Crystal, Space group, System, Functional, Remark, Result
C_3≡Si• defect near the interface of SiO2 on the polar faces of 4H-SiC, -, "0.8 Å into the 4H-SiC from interface 1, the Si face, (0001), of 4H-SiC against SiO2, total charge 0, reaction: Si• + H2 → Si-H + H", r2SCAN + transition-state theory with a kT/h prefactor, "one path at one site in one model; the released atom ends up bonded, not free; the same calculation in HSE06 missed its lab check", "common logarithm of the forward rate coefficient in s⁻¹, with zero-point correction, at 125 °C 2.8; common logarithm of the forward rate coefficient in s⁻¹, with zero-point correction, at 400 °C 7.2; log10 of the ZPE-corrected reverse rate constant in s⁻¹ at 125 °C -11.2; log10 of the ZPE-corrected reverse rate constant in s⁻¹ at 400 °C -1.1"
"hydroxylated α-cristobalite SiO2(101) (single silanols, 4.9 OH/nm²)", -, "band of the rock of CH3 bonded to N (mixed with the antisymmetric N-C stretch of CH3 bonded to N; the 4th highest in wavenumber of 4 such; one mode per cell) at the reacting site after the step O-H* + SiMe2(NMe2)2 → O-SiMe2(NMe2)* + HNMe2, cell area 1.6 nm²", r2SCAN+rVV10, such values missed their lab check in r2SCAN+rVV10; the product may have lower forms, harmonic frequency ω 1073 cm^-1; harmonic frequency with H replaced by D 828 cm^-1
electron-impact ion-pair formation from gas-phase Nb(SiH3)F4 giving Nb(SiH3)F3⁺ and F⁻, -, -, PBE0-D3(BJ)//ωB97X-D3(BJ), not checked against measurements; a ground state's spin is unsure, thermodynamic threshold energy at 0 K 9.74 eV
"amorphous multicomponent oxide with In, Ga and Zn cations in a mole ratio of 4:1:1", -, "O atom (bonded to 2 In, 1 Ga and 1 Zn; 2.91 Å from the defect) at interstitial H (charge +1; as a hydroxyl; nearest metals Ga at 2.4 Å, In at 2.6 Å, In at 2.6 Å, In at 2.9 Å and Ga at 3.2 Å)", r2SCAN, "such values missed their lab check; a learned potential made the glass; the sign means little, as η is near 1", ¹⁷O quadrupole coupling constant (C_Q) -4.30 MHz; electric field gradient asymmetry parameter 0.94
O2 on the Al/Ir-terminated (110) surface of IrAl, -, -, detailed balance with unit sticking on r2SCAN+rVV10//rev-vdW-DF2, "the same calculation in rev-vdW-DF2 missed its lab check on binding energies; some starts fell apart, so it may be short-lived", base-10 logarithm of the desorption rate constant in s⁻¹ at 200 °C 4.3; base-10 logarithm of the desorption rate constant in s⁻¹ at 300 °C 6.4; base-10 logarithm of the desorption rate constant in s⁻¹ at 400 °C 7.8
Cu, #225, "adsorbed F* on the (111) facet, stepped (557) face without reconstruction, close-packed A ledges with square microfacets, 12.4 Å terrace width, one F adatom per 7.6 Å of ledge, sitting in an hcp hollow halfway across the terrace and binding 3 terrace Cu atoms", r2SCAN+rVV10 on rescaled PBEsol geometries, not checked against measurements, E − E(most stable terrace site) 0.06 eV
cyclo[CCCCHCHCH] adsorbed on Ru(10-15), -, -, RPBE//rev-vdW-DF2, the same calculation in rev-vdW-DF2 missed its lab check, formation energy relative to CH4(g) and H2(g) 7.96 eV
Au(111) (clean surface), -, "ordered monolayer of the thiol C8H18S (R-SH → RS* + ½ H2, R = octyl)", BEEF-vdW on rev-vdW-DF2 geometries, "not checked against measurements; without the metal adatoms that real thiolates bind; without the herringbone reconstruction; a small difference, which magnifies errors", "incremental reaction energy per added molecule (3.92 → 4.58 nm⁻², negative if exothermic) -0.6 eV; incremental reaction energy per added molecule (4.58 → 5.49 nm⁻², negative if exothermic) 1.4 eV"
"TiCp(NMe2)3 adsorbed on hydroxylated α-Al2O3(0001), with 15.3 bridging OH per nm²", -, "coverage 0.73 per nm², intact", HSE06-D3//r2SCAN+rVV10, not checked against measurements, binding energy to the surface (negative if bound) -1.13 eV
wurtzite GaN with Be on 12.5% of the cation sites and Hf on 12.5% of the cation sites, -, "stress-free, one quasi-random Ga36Be6Hf6N48 cell, single domain", PBEsol, the same calculation in r2SCAN+rVV10 missed its lab check, "d33 piezoelectric coefficient 10.1 pm/V; d31 piezoelectric coefficient -4.1 pm/V; d15 piezoelectric coefficient -2.7 pm/V; substrate-clamped piezoelectric response d33,f along c 6.69 pm/V"
an SnS-type monolayer of GeSe, -, "at -4% biaxial strain, uniform polarization reversal at fixed lattice", PBEsol, not checked against measurements, energy barrier for polarization reversal 1.94 meV per 4-atom cell
Ga2O3 (amorphous), -, "Ga atom (bonded to 5 O; 2.44 Å from the defect) at interstitial H (charge -1; as H on metal; nearest metals Ga at 1.6 Å, Ga at 2.4 Å, Ga at 2.6 Å, Ga at 2.9 Å and Ga at 2.9 Å)", LAK on r2SCAN geometries, such values missed their lab check; a learned potential made the glass; the structure isn't a minimum in HSE06; usually not the lowest form at this charge, NQCC C_Q for Ga-71 19.2 MHz
aqueous-phase scission of the tantalum–oxygen bond in TaO(OH)2-OTaO(OH)2 (a molecular model for Ta2O5) by HF, -, "explicit solvation by 3 further H2O, 1 mol dm⁻³ etchant, mechanism in which the metal first coordinates the new ligand", ωB97M-V/SMD//B3LYP-D4, "this method missed its lab check; the metal has fewer neighbors than in many solids, so may react far more easily than its film; the metal may hold too few waters; ωB97M-V's barriers on metals are below measured ones; forms with a further bridge, which can be much lower, were left out", "effective activation Gibbs energy at 25 °C (maximum rise above the lowest preceding minimum, reactants included) 94.1 kJ mol⁻¹; common logarithm of the transition-state theory (TST) rate per bond per second in 1 molar etchant at 25 °C -3.7"
free-standing rhombohedral (R3) HfO2(111) slab with 8 cation layers, -, "indexed with a = 5.1 Å, b = 5.1 Å, c = 5.1 Å, no adsorbates, positive and negative faces defined by the polarization of the unrelaxed slab", r2SCAN+rVV10, "not checked against measurements; the film left that phase as it relaxed, and what it became depends on the search", average Bader charge per cation in cation layer 1 from the P+ surface 2.63 e; average Bader charge per cation in cation layer 2 from the P+ surface 2.66 e; average Bader charge per cation in cation layer 3 from the P+ surface 2.66 e; average Bader charge per cation in cation layer 4 from the P+ surface 2.66 e; average Bader charge per cation in cation layer 5 from the P+ surface 2.66 e; average Bader charge per cation in cation layer 6 from the P+ surface 2.66 e
Si, -, "substitutional Se atom, +1 charge state, S = 1/2, nearly tetrahedral (Td) symmetry", DD-PBE0 on HSE06 geometries, -, combined contribution of all selenium atoms to the net spin magnetisation 0.03 electrons; combined contribution of all silicon atoms to the net spin magnetisation 0.97 electrons
reaction Rh(C2H4)2Cp(g) + 5/2 CH3CH(CH3)OH(g) → Rh(s) + 5/2 CH3C(CH3)O(g) + 9/2 C2H4(g), -, -, CCSD(T) with measured sublimation enthalpies, -, reaction enthalpy at 298 K 1.67 eV
gas-phase ion-pair formation e⁻ + tBuNH2 → (CH3)2CNH2⁺ + CH3⁻ + e⁻, -, parent molecule: tert-butylamine, CCSD(T)//ωB97X-D3(BJ), not checked against measurements, thermodynamic threshold energy at 0 K 8.72 eV
the reaction CH3C(CH2)N* → CH3C(CH)N* + H* on W(110), -, -, harmonic transition-state theory on RPBE//rev-vdW-DF2, -, "log10 of the forward rate constant in s⁻¹ at 200 °C 10.2; log10 of the forward rate constant in s⁻¹ at 300 °C 10.7; log10 of the forward rate constant in s⁻¹ at 400 °C 11.1; log10 of the reverse rate constant in s⁻¹ at 300 °C, per site at unit coverages 5.0"
one Ru atom adsorbed on free-standing monolayer h-BN with a six-atom (one-ring) hole whose 6 rim atoms are each capped by one H, -, -, r2SCAN+rVV10, not checked against measurements; a lower site may be missing; the atom pulls one of the sheet's from its place; a trap on the path costs more to leave; leaving the opening costs more, penetration barrier through the sheet from the landing site 0.38 eV
otherwise clean GaAs(111)A-2×2, -, "reaction C2H5* → H* + C2H4(g) (β-hydride elimination; the group's β H atom goes to a surface Ga atom that is two bonds from its site) at two bonded surface atoms (Ga-C2H5 and bare As), 1.66 nm² surface cell", RPBE//r2SCAN+rVV10, not checked against measurements, Ea 1.74 eV; activation energy of the reverse reaction starting from the adsorbed products 0.61 eV
low-density a-InGaZnO4 model with ρ = 4.75 g·cm⁻³, -, "O atom (bonded to 2 In and 1 Ga; 3.87 Å from the defect) at an O vacancy holding two H (charge +2; as one H on metal and a hydroxyl; the missing O was bonded to 1 Ga and 2 Zn; nearest metals Ga at 1.8 Å, Zn at 2.5 Å, Zn at 2.8 Å, In at 3.1 Å and Ga at 3.7 Å)", HSE06 on r2SCAN geometries, such values missed their lab check; a learned potential made the glass, ¹⁷O quadrupole coupling constant (C_Q) -4.52 MHz
"Mo(110) surface, no adsorbates or surface termination groups", -, "reaction MoCl3* → MoCl2* + Cl* (further dissociation; following MoCl5 → MoCl4* + Cl* and then MoCl4* → MoCl3* + Cl*; the grafted Mo is bonded to three Mo of the surface), 1.12 nm² surface cell", r2SCAN+rVV10, not checked against measurements, Ea 0.04 eV; barrier for the reverse reaction 0.60 eV
"amorphous multicomponent oxide with In, Ga and Zn cations in a mole ratio of 1:2:1", -, "O atom (bonded to 2 In and 2 Ga; 3.13 Å from the defect) at an O vacancy holding one H (charge -1; as H on metal; the missing O was bonded to 2 In and 1 Ga; nearest metals Ga at 1.6 Å, In at 1.9 Å, In at 2.3 Å, In at 3.2 Å and Zn at 3.3 Å)", r2SCAN, "not checked against measurements; a learned potential made the glass; metals trap two of the electrons, and in HSE06 such forms are almost never as stable as charge +1; without the cell's charged background, about 0.2 eV higher per unit of positive charge; with the core hole its sign may differ", "initial-state O 1s core-level shift (CLS) from the mean O binding energy in the defect-free film 0.60 eV; O 1s binding energy shift without final-state effects, relative to the same atom in the absence of the defect -0.09 eV"
Al(CH3)3 on a clean Re(0001) slab, -, "adsorbed without dissociation, 0.95/nm²", r2SCAN+rVV10, -, change in work function on adsorption (ΔΦ) -0.85 eV
Rh atom dissolved interstitially in amorphous W36Si14N50, -, "relaxed from the largest voids, site-averaged", RPBE on r2SCAN geometries, the same calculation in r2SCAN missed its lab check; a learned potential made the glass; the glass settled further at some sites; single hops understate the barrier to diffusion, minimum single-hop barrier 1.00 eV; solution energy at the easiest hop's saddle against bulk Rh 1.61 eV
zinc-blende AlAs, F-43m, "vacancy of As next to interstitial H, in its lowest form at each charge", HSE06, it may have changed its form; not checked against measurements, "ΔEf at +2% biaxial strain in the (001) plane, lowest-energy defect orientation, q = -1, EF = E_VBM -60 meV"
the aqueous cleavage of the Si-O bond of Si(OSiH3)2(CH3)-OSiH3 (a cluster model of a low-k organosilicate) by HF2⁻, -, "3 further explicit waters, etchant at 1 mol/L, associative path", r2SCAN-D4/SMD//B3LYP-D4, this method missed its lab check; the change with temperature is unreliable, common logarithm of the transition-state theory (TST) rate per bond per second in 1 molar etchant at 80 °C 2.2
hydroxylated m-ZrO2(-111) with 4.5 bridging OH/nm², -, "reaction O-H* + SiMe3(NMe2) → O-SiMe3* + HNMe2 (SiMe3(NMe2) = (dimethylamino)trimethylsilane), surface cell area 1.33 nm², p = 10 Pa", transition-state theory on HSE06-D3(BJ)//r2SCAN+rVV10, r2SCAN+rVV10 missed its lab check on sticking probabilities; includes a rearrangement of the surface, Arrhenius activation energy of the reaction from the adsorbed state at 250 °C 0.97 eV; log10 of the rate constant from the adsorbed state in s⁻¹ at 250 °C 2.8
cubic diamond (C), -, "substitutional Al atom, charge 0, spin 1/2, about C3v symmetry, nucleus: C with 3 C at 1.50 to 1.52 Å and 1 Al at 1.77 Å, 2.92 Å from the atom with the most spin, mean of 3 alike", r2SCAN on HSE06 geometries, -, spin density integrated over the atom's Voronoi cell 0.029 electrons
5-layer stack of MoS2 in AbA CaC AcA CaC AcA stacking, -, "stacking order: bottom → top, anions: uppercase", HSE06 on r2SCAN+rVV10 geometries, not checked against measurements, calculated energy gap 1.55 eV
gas-phase reaction MnF → Mn + F, -, -, a collision-limit estimate on CCSD(T)//PBE0-D3(BJ), not checked against measurements, "upper-bound log10 k(p→∞) at 200 °C, with k in s⁻¹ -33.9; upper-bound log10 k(p→∞) at 300 °C, with k in s⁻¹ -25.4; upper-bound log10 k(p→∞) at 400 °C, with k in s⁻¹ -19.5"
Al(CH2CHCH2)(CH3) adsorbed on Al/Rh-terminated RhAl(110), -, -, rev-vdW-DF2, -, shortest adsorbate-to-substrate Al–Rh bond distance 2.53 Å; shortest aluminum-aluminum bond from adsorbate to surface 2.61 Å; shortest adsorbate-to-substrate C–Al bond distance 2.36 Å; shortest adsorbate-to-substrate C–Rh bond distance 2.22 Å; longest Al–C bond in the adsorbed species 2.21 Å; length of the longest C-C bond within the adsorbed species 1.50 Å